| Formula | Symmetry | Case | Theory | Theoretical bandgap [eV] | measured |
|---|---|---|---|---|---|
| Au2SiSe3 | Cmc21 | on the lattice of Ag2SiSe3 | hybrid DFT (HSE06) | 2.3 | - |
| SnZrSe2Te2 | C2/m | - | DFT-LDA | 0.0 | - |
| α-WCl6 | - | [1-100], [11-20] shear strain component = +4.5% | mTASK | 2.5 | - |
| HfNbSe2Te2 | C2/m | (100) biaxial strain, ε = +0.5% | SOGGA11 | 0.0 | - |
| HfPtSnS6 | Cm | - | r²SCAN+rVV10 | 1.4 | - |
| PtTl2F6 | P-3m1 | uniaxially strained by +3% along [1-100] | TPSS | 2.4 | - |
| Sb4As2SeS2 | P-1 | P-1 ordering | MS-B86bl | 0.0 | - |
| SrRuO3 | P63mc | at 10 GPa | hybrid DFT (HSE06) | 0.0 | SrRuO3 (phase not stated) at ambient pressure: band gap 0 eV (metallic, no gap) |
| hcp La | - | - | hybrid DFT (HSE06) | 0.0 | La (fcc, Fm-3m): band gap 0 eV (a metal, no gap) |
| Al3B2Sb3As2 | R3m | - | hybrid DFT (HSE06) | 0.0 | - |
| BaCa2Zn11 | Immm | [001], [100] shear strain component = +3.38% | HISS | 0.0 | - |
| C16H16N2Se4 | P-1 | - | HISS | 2.2 | - |
| SrPdIn | P-62m | - | DFT-LDA | 0.0 | - |
| Nb6FeBi2 | P-62m | - | HSEsol+SOC | 0.0 | - |
| C10H18Br2N4S2Sn | P-1 | - | DFT-LDA | 3.4 | - |
| FePtNi4 | C2/m | - | BEEF-vdW | 0.0 | - |